## second transition state in the aqueous cleavage of the Ge-O bond of Ge(OH)3-OH by water, 3 further explicit waters, in pure water, associative path; at this point: 2 H transfers
ωB97M-V/SMD//B3LYP-D4 results
Ge-O WBO (bond to leaving group): 0.64
central Ge atomic charge (IAO): 1.72 e
IAO partial charge of the leaving oxygen atom: -0.85 e